Calculated properties

| compound | symmetry | system | functional | remark | result |
|---|---|---|---|---|---|
| H-Ge(100) surface (2×1, 1 H on each dimer atom) | - | etch step (*Ge)2(*GeH)Ge• + HCl(g) → (*Ge)2(*GeH)GeCl + H(g) (the dangling bond taking Cl from HCl), simulation cell of 1.28 nm² | RPBE//r2SCAN+rVV10 | r2SCAN+rVV10 missed its lab check on barriers; semilocal DFT tends to lower or remove radicals' barriers | E_act (adsorbed reactants → TS) 1.06 eV; energy of the transition state with respect to the infinitely separated reactants 1.17 eV; reverse activation energy relative to the adsorbed products 0.04 eV; overall activation barrier including desorption (largest uphill energy difference from any state to a later one) 1.17 eV |
| tetragonal P42/nmc Hf0.25Zr0.75O2 with Sc substituting 6.25% of the cation sites and charge-compensating vacancies on 1.56% of the O sites | - | σ = 0, single SQS configuration, Zr23Hf7Sc2O63 | HSE06 on r2SCAN+rVV10 geometries | not checked against measurements | highest occupied level relative to that of the polar Pca2_1 phase, aligned at the anions -0.14 eV; conduction band minimum relative to that of the polar Pca21 phase (aligned at the anions) 0.52 eV |
| reaction Ru(acac)2(CO)2* → Ru(acac)2(CO)* + CO* on Al-terminated RuAl(100) precovered with 14.9 Al per nm² | - | 1.61 nm² cell, acac: acetylacetonate | rev-vdW-DF2 | this method missed its lab check on clean surfaces' barriers; the layer is metastable; the clean surface was searched harder than the layer; it binds differently on the clean surface | difference in gas-referenced transition-state energy between the covered and clean surfaces (covered − clean) 1.64 eV |
| amorphous In-Ga-Zn oxide (In:Ga:Zn = 2:1:1) | - | O atom (neighbours Zn at 1.83 Å (which has 3 O), Zn at 1.95 Å (5 O), Zn at 1.97 Å (4 O); 2.78 Å from the defect) at interstitial H (charge -1; as H on metal; nearest metals In at 1.8 Å, In at 2.7 Å, Zn at 2.8 Å, Zn at 2.9 Å and Zn at 3.5 Å) | r2SCAN | not checked against measurements; a learned potential made the glass; usually not the lowest form at this charge; without the cell's charged background, about 0.2 eV higher per unit of positive charge; with the core hole its sign may differ | initial-state O 1s core-level binding energy shift relative to the O average in the defect-free film -0.62 eV; O 1s binding energy shift without final-state effects, relative to the same atom in the absence of the defect -0.58 eV |
| amorphous indium-gallium oxide (3:1 In:Ga) | - | O atom (neighbours Ga at 1.86 Å (which has 4 O), In at 2.05 Å (4 O), In at 2.37 Å (6 O); 2.42 Å from the defect) at an O vacancy (charge 0; the missing O was bonded to 2 In and 1 Ga; nearest metals In at 1.6 Å, Ga at 1.6 Å, In at 2.3 Å, In at 3.2 Å and Ga at 3.5 Å) | r2SCAN | such values missed their lab check; a learned potential made the glass | ¹⁷O quadrupolar coupling constant C_Q 5.27 MHz; EFG tensor asymmetry 0.33 |
| Rh(CH2CHCH2)(CO)2* dissociation into Rh(CH2CHCH2)(CO)* and CO* on O-precovered Rh(111) (7.9 O/nm²) | - | in-plane cell area 1.01 nm² | harmonic transition-state theory on r2SCAN+rVV10//rev-vdW-DF2 | the same calculation in rev-vdW-DF2 missed its lab check on clean surfaces' barriers; the saddle has no imaginary mode on a rigid slab; the layer rearranges into a higher form than its reference, and a lower one may exist; the search may have missed a lower arrangement of the layer; the slab's lower magnetic state isn't used; may be too fast, as any rise to the separated fragments isn't counted | log10 of the reactive sticking coefficient at 300 °C, neglecting site blocking by the layer 0.0 |
| pseudomorphic Si/Si0.75Ge0.25(001) | - | Si atom (bonded to 1 H at 1.67 Å, 3 Si at 2.34 Å and 1 Ge at 2.59 Å; bonded to the added H; 7.8 Å into the Si0.75Ge0.25 from the other interface) at interstitial H (charge -1; 7.7 Å into the Si0.75Ge0.25 from the interface) in a stack | PBEsol ΔSCF on HSE06 geometries | atoms' shifts narrowly missed their lab check; one small model of the interface; the frozen core made Si's shifts 12% too large in test molecules | ΔEB(Si 2p) relative to the same atom in the defect-free system -0.39 eV; initial-state part of the defect-induced Si 2p BE shift (same atom, with vs. without the defect) -0.43 eV; final-state relaxation contribution to the Si 2p BE shift vs. the same atom with no defect 0.04 eV |
| the gas-phase protolysis Ta(OH)3Br2 + H2O → Ta(OH)4Br + HBr | - | - | ωB97X-D3(BJ) | - | Ta-O distance (new bond, first product) 1.90 Å; first-product Mayer bond order for the newly created Ta–O bond 1.18; first product's Hirshfeld charge on tantalum 0.82 e; new H–Br bond length in the second product 1.42 Å; Mayer bond order of the second product's new hydrogen–bromine bond 0.99 |
| interstitial O near the interface of orthorhombic Hf0.5Zr0.5O2(100) on amorphous SiO2 | - | 1.6 Å into the orthorhombic Hf0.5Zr0.5O2 from interface 2, bonded to 2 Hf + 1 O + 1 Zr at charge +2, bonded to 1 Hf + 2 Zr at charge -2 | HSE06 | one site in one model; a metastable level; includes a wider rearrangement of the stack; the defect moves or rebonds away from this site; this method missed its lab check; includes rebonding | ε_vert(-1 → -2) − E_VBM(orthorhombic Hf0.5Zr0.5O2) 3.49 eV; E_rel (q: -1 → -2, after the vertical transition) 2.07 eV; mass-weighted atomic displacement on charge capture or emission, ΔQ (-1/-2) 11.2 amu^½ Å |
| cubic diamond (C) | - | (S_C–B_C) defect complex, defect charge of -1 | r2SCAN | such values missed their lab check; one k-point can split like atoms by about 0.3 eV | initial-state chemical shift of the carbon 1s binding energy for one atom 1.9 Å from the centre of the defect, referenced to the perfect lattice -1.97 eV; mean initial-state C 1s binding energy shift of 2 atoms at 2.0 Å from the defect centre, relative to the pristine crystal -1.80 eV; initial-state chemical shift of the carbon 1s binding energy for one atom 2.1 Å from the centre of the defect, referenced to the perfect lattice -0.31 eV; mean initial-state C 1s binding energy shift of 2 atoms at 2.2 Å from the defect centre, relative to the pristine crystal -1.75 eV; initial-state C 1s BE shift vs. pristine bulk (one atom at 2.6 Å from the defect center, lower-valued of 2 distinct environments there) -0.84 eV; average initial-state C 1s core-level shift (CLS, binding-energy scale) from pristine bulk for 2 atoms in the shell 2.6 Å from the defect center, higher in value of the shell's 2 environments -0.73 eV |
| zinc-blende AsGa | No. 216 | (H_i–S_As) defect complex, charge 0, C3v symmetry, atom: the defect's H, with 1 Ga as neighbours | r2SCAN | - | single-atom spring constant k_max along the stiffest direction with all other atoms clamped 10.9 eV/Å²; middle eigenvalue of the on-site force-constant matrix with all other atoms held fixed 2.09 eV/Å²; minimum principal value of the onsite force-constant tensor Φii (all other atoms clamped) 2.09 eV/Å²; ΔZPE (H − D, harmonic approximation) 58 meV |
| reaction Ir(MeCp)(cod)* → Ir(cyclo[CCH2CH2CHCHCH2CH2CH])(MeCp)* + H* on Ir(111) precovered with 7.4 O per nm² | - | 1.61 nm² cell, cod: 1,5-cyclooctadiene | harmonic transition-state theory on RPBE//rev-vdW-DF2 | any barrier to entering the layer is left out; may be too fast, as any rise to the separated fragments isn't counted | log10 of the reactive sticking coefficient at 300 °C, neglecting site blocking by the layer -22.8 |
| wurtzite GaN | No. 186 | (Si_Ga–Cd_Ga) defect complex, charge +1, spin 1/2, about C1 symmetry, nucleus: Ga with 4 N at 1.93 to 1.95 Å, 1.95 Å from the atom with the most spin, the lower in isotropic coupling's size of 2 such | r2SCAN on HSE06 geometries | the isotropic part lacks core polarization; in a test radical the isotropic part was over 25% off the all-electron value | A_iso(⁶⁹Ga) -72.9 MHz; anisotropic part (A∥ − a_iso)/2 of the ⁶⁹Ga hyperfine interaction 1.81 MHz |
| amorphous indium-gallium oxide (2:1 In:Ga) | - | O atom (bonded to 3 In and 1 Ga; 3.20 Å from the defect) at an O vacancy (charge 0; the missing O was bonded to 2 In and 1 Ga; nearest metals In at 1.9 Å, In at 2.1 Å, Ga at 2.2 Å, In at 3.6 Å and In at 3.6 Å) | HSE06 on r2SCAN geometries | such values missed their lab check; a learned potential made the glass; it may ionize in a larger cell | ¹⁷O quadrupolar coupling constant C_Q 2.05 MHz |
| Pd_3 adsorbed on pristine rutile TiO2(110) | - | most stable structure located, not reacted with the substrate | r2SCAN+rVV10 | this method missed its lab check; depends on the slab's thickness | Eb/n relative to isolated adatoms (positive = attractive) 0.67 eV; single-atom removal energy, referenced to an isolated adatom on the surface 1.27 eV; binding energy per atom relative to free atoms (positive = bound) 2.67 eV |
| RhF5 adsorbed on Si-terminated MnP-type RhSi(011) (axes b < a < c) precovered with 7.6 F per nm² | - | 1.58 nm² cell | rev-vdW-DF2 | the surface itself rearranges; the layer rearranges into a higher form than its reference, and a lower one may exist; an adsorbed state may be short-lived; the search may have missed a lower arrangement of the layer | net QTAIM charge on the adsorbate -1.91 e; Δφ on adsorption 0.58 eV; highest harmonic wavenumber of the adsorbate 571 cm-1 |
| amorphous gallium-zinc oxide (1:1 Ga:Zn) | - | Ga atom (bonded to 4 O; 3.56 Å from the defect) at an O vacancy (charge 0; the missing O was bonded to 2 Ga and 1 Zn; nearest metals Ga at 1.4 Å, Zn at 1.9 Å, Ga at 2.0 Å, Ga at 3.3 Å and Ga at 3.4 Å) | r2SCAN | not checked against measurements; a learned potential made the glass; with the core hole its sign may differ | initial-state Ga 1s core-level binding energy shift relative to the Ga average in the defect-free film -0.18 eV; Ga 1s binding energy shift without final-state effects, relative to the same atom in the absence of the defect -0.13 eV |
| amorphous gallium-zinc oxide (2:1 Ga:Zn) | - | Ga atom (bonded to 4 O; 3.61 Å from the defect) at interstitial H (charge -1; as a hydroxyl; nearest metals Ga at 2.4 Å, Ga at 2.5 Å, Ga at 2.6 Å, Ga at 2.8 Å and Zn at 3.0 Å) | HSE06 on r2SCAN geometries | such values missed their lab check; a learned potential made the glass; metals trap two of the electrons; includes a lasting rearrangement of the glass | nuclear quadrupole coupling constant C_Q of ⁷¹Ga -16.9 MHz |
| YAG (Al5O12Y3) | - | Ba_Y | r2SCAN | - | number of unpaired electrons (q = 0) 1; number of unpaired electrons (q = -1) 0.0 |
| Mn at the coincidence boundary between Rh (111) and hexagonal wurtzite AlN (000-1) terminated by N | - | one impurity atom per 0.75 nm², near-coincidence match of 4:3 surface cells, in-plane rotation 30°, misfit accommodated by straining AlN -0.1% and -0.1% | r2SCAN | not checked against measurements; an idealized interface, with no sites tried inside the AlN; includes a transfer of charge that parted faces wouldn't have | ΔE_seg^s, bulk Rh substitutional site → AlN fracture surface (negative if segregation is favored) -1.70 eV |
| amorphous SiO2 surface bearing 4.1 OH per square nanometer | - | etch step (*O)3SiF + HBr(g) → (*O)2SiBrF + *OH (HBr breaking the Si-O back bond), 1.45 nm² slab cell, reaction at the Si with starting bonds of 1.58 Å to F and 1.60, 1.61 and 1.63 Å to O, of which the 1.63 Å one is cleaved | r2SCAN+rVV10 | one patch of a glass that a learned potential made; one site of one small amorphous model; the reference surface relaxed to a lower form; the surface is metastable, as it has a lower form | zero-point energy term ΔZPE in the reaction barrier from the adsorbed state 0.08 eV; transition-state ZPVE relative to that of the separated reactants 0.11 eV; ΔZPE for reactant adsorption 0.03 eV; zero-point term in the energy of reaction, referenced to the separated reactants 0.12 eV |
| amorphous HfO2 on amorphous In3GaZn2O8 | - | Ga atom (bonded to 4 O at 1.85 to 1.87 Å; 3.8 Å from the defect's centre; 3.6 Å into the amorphous In3GaZn2O8 from the interface) at an O vacancy with added 2 H (charge +2; 1.3 Å into the amorphous In3GaZn2O8 from the interface) in a stack | HSE06 ΔSCF | atoms' shifts narrowly missed their lab check; one small model of the interface | Ga 2p core-level shift with respect to the mean binding energy in the interior of a-In3GaZn2O8 without the defect 0.87 eV |
| α-Ga2O3:Ce (R-3c) with Ce_Ga on 3.12% of Ga sites, 1.3×10²¹ cm⁻³ | - | periodic dopants in the neutral charge state, lattice vectors of the r2SCAN-relaxed undoped host, spin-orbit effects omitted | HSE06 on r2SCAN geometries | not checked against measurements | doping-induced conduction band edge shift (aligned at the host cores) 0.135 eV; retained spectral weight at the conduction band minimum (CBM) 93 %; Ce contribution to the conduction band minimum 0.4 %; conduction-band-edge spin splitting ΔEc (minority − majority) 0.001 eV |
| clean (-111)-oriented monoclinic ZrO2 surface | - | F atom (bonded to C; one of 6 alike) of intact adsorbed octafluorocyclobutane, adsorbed at an areal density of 0.75/nm² | r2SCAN+rVV10 | - | length of the F–C bond 1.34 Å; Δz above the uppermost heavy atom of the adsorbate-free surface 4.3 Å |